Computed values

When rutile titanium dioxide (-1.6% strain applied along the [001] axis) is calculated with PBE, the unit-cell parameter a is 4.672 angstrom, the lattice parameter c is 2.920 angstrom, the ρ is 4.161 g/cm3, the mean nearest-neighbor separation is 1.948 angstrom, the minimum first-shell distance around Ti is 1.948 angstrom and the maximum distance from Ti to its first-shell neighbors is 2.014 angstrom. Experiment gives unstrained TiO2 (rutile, P42/mnm) a = 4.58, c = 2.95 Å and a density of 4.26 g/cm³ (white pigment).

When Al₂Nb₃Ti₃C₄ [P3̄m1, no. 164] is calculated with PBE, the unit-cell parameter a is 3.104 angstrom, the lattice parameter c is 18.92 angstrom, the ρ is 5.516 g/cm3, the mean nearest-neighbor separation is 2.270 angstrom, the minimum first-shell distance around Nb is 2.165 angstrom and the maximum distance from Nb to its first-shell neighbors is 2.233 angstrom.